| Crystal | Space group | Case | Theory | Remark | Binding energy to the dislocation (positive if they attract, Fermi level 0.16 eV above the valence band) [eV] | Binding energy to the dislocation (positive if they attract, Fermi level 1.11 eV above the valence band) [eV] |
|---|---|---|---|---|---|---|
| Si | Fd3̄m, #227 | Co_i at the 30° Shockley partial, Burgers vector 1/6⟨112⟩, line along ⟨110⟩, glide plane (111), core structure: glide set, with its core atoms paired along the line, one defect per 15.4 Å of line | HSE06 on r2SCAN geometries | the same calculation in r2SCAN missed its lab check; for the charge and state that HSE06 prefers | 0.10 | 0.54 |